Simulation summary

* BiSb5Se9 (space group Cm): PBEsol+D3(BJ) (remark: doubtful: it includes the strain energy of another functional's geometry) enthalpy of mixing ΔH_mix from the R-3m end members Bi2Se3 and Sb2Se3 2.278 meV per atom